Computed values

crystal & case & theory & remark & E_vac(with adsorbate) − E_vac(without adsorbate) [eV] \\
\hline
amorphous HfO2 bearing 6.7 fluorine atoms per square nanometer & intact adsorbed N2O, 0.84 nm⁻² coverage & r2SCAN on r2SCAN+rVV10 geometries & one small patch, and a learned potential made the glass; the surface is metastable, as it has a lower form & -0.37 \\
hydroxylated α-Al2O3(0001), with 15.3 bridging OH per nm² & adsorbed product of the step O-H* + WCl5 → O-WCl4* + HCl, coverage 0.73 per nm² & r2SCAN on r2SCAN+rVV10 geometries & the product may have lower forms & 1.33 \\
amorphous SiO2 with 4.1 F per nm² & intact adsorbed AlCl3, coverage 0.69 per nm² & r2SCAN on r2SCAN+rVV10 geometries & one small patch, and a learned potential made the glass; the surface is metastable, as it has a lower form & 0.76 \\
AlN(10-10), with one OH on each top Al and one H on each top N & intact adsorbed TiCl4, coverage 1.08 per nm² & r2SCAN on r2SCAN+rVV10 geometries & the surface is metastable, as it has a lower form & 1.25 \\
hydroxylated (-111) surface of monoclinic ZrO2 with 4.5 bridging OH groups per nm² & intact adsorbed tBuCOOH, 0.75 nm⁻² coverage & r2SCAN on r2SCAN+rVV10 geometries & at best metastable, as a reacted form is lower & -0.39 \\
clean Si0.5Ge0.5(100)-p(2×2) with buckled dimers & intact adsorbed HfCl4, 0.82 nm⁻² coverage & r2SCAN on r2SCAN+rVV10 geometries & one random arrangement of the alloy & 0.28 \\